Task: estimate the r2SCAN+rVV10 result for the etch step (*O)SiF3 + H2O(g) → *OH + SiF3(OH)(g) (H2O breaking the last Si-O back bond; once the site has reacted with 1 HF) on α-quartz SiO2(0001) slab terminated with 9.7 fluorine atoms per nm² (1.44 nm² cell) (remark: one edge is a state of the slab's back).
Answer: vacuum-referenced energy of the slab's lowest unoccupied state after reaction and desorption of any volatile product -2.67 eV

Q: What does HSE06-D3(BJ)//r2SCAN+rVV10 give for the etch step (*Si)2(*SiH)Si• + SF6(g) → (*Si)2(*SiH)SiF + SF5(g) (the dangling bond taking F from SF6) on Si(100)-(2×1):H with one H per dimer atom (1.18 nm² cell) (remark: its k-points omit Γ, so the gap may be too wide)?
A: The vacuum-referenced energy of the slab's lowest unoccupied state after reaction and desorption of any volatile product is -3.61 eV.